DFT results

## KFe(CO3)(PO4) (P21)
r²SCAN+U shifted to the HSE06 gap results
index of refraction at 589 nm along a principal axis tilted 3° from b: 1.56
refractive index at 589 nm for light polarized at 15° to a: 1.81
principal refractive index at 589 nm (axis inclined 13° to c): 2.65

## Cl7CsNa2Sn2 (Imm2)
r²SCAN+rVV10 shifted to the HSE06 gap results
index of refraction along a at a wavelength of 589 nm: 2.51
refractive index along the b axis at 589 nm: 2.12
refractive index along the c axis at 589 nm: 2.25

## CuFeO12V4 (C2)
r²SCAN+U shifted to the HSE06 gap results
refractive index along the b axis at 589 nm: 2.09
principal refractive index at 589 nm (axis inclined 28° to c): 2.34
refractive index at 589 nm for light polarized at 48° to a: 3.12

## Br6Cs2SnTl2 (C2/m)
r²SCAN+rVV10 shifted to the HSE06 gap results
principal refractive index at 589 nm (axis inclined 14° to c): 2.05
refractive index at 589 nm for light polarized at 36° to a: 2.14
refractive index along the b axis at 589 nm: 2.16